crystal & space group & method & result \\
\hline
CaLa$_{2}$VO$_{6}$ (calcium lanthanum vanadium oxide) & P2$_{1}$/c & r2SCAN+U & La NQCC (absolute value) 66.6 MHz; La NQR frequency ν$_{NQR}$ (highest line) 14.0 MHz; zz component of the V electric-field-gradient tensor in its principal axis system 5.65 ×10²¹ V/m²; η$_{Q}$(V) 0.16; V NQCC (absolute value) 7.11 MHz; V NQR frequency ν$_{NQR}$ (highest line) 1.52 MHz \\
NiPdPt$_{2}$ intermetallic & R$\bar{3}$m & r2SCAN+SOC & magnetocrystalline anisotropy K 5.99 MJ/m³; anisotropy energy E$_{ani}$ 2.1 meV per magnetic atom; anisotropy field B$_{a}$ 39 T; hardness parameter κ 7.13; BH_max limit 29 kJ/m³; net spin magnetization 0.38 T \\